| Formula | Symmetry | System | Theory | Remark | Highest optical phonon frequency at Γ [1/cm] |
|---|---|---|---|---|---|
| Pd2AuSn2 | P-3m1 | - | PET-OMat-S (machine-learned potential) | without LO-TO splitting | 161 |
| MnRh2Al3 | P4/mmm | +2% biaxial strain in the (110) plane | HSE | without LO-TO splitting | 383 |
| CsCaCO3F | P-6m2 | on the lattice of CsSrCO3F | GGA-PBEsol | without LO-TO splitting | 1430 |
| RbKLi2Se2 | P4mm | -1.5% biaxial strain in the (110) plane | GGA-PBEsol | without LO-TO splitting | 369 |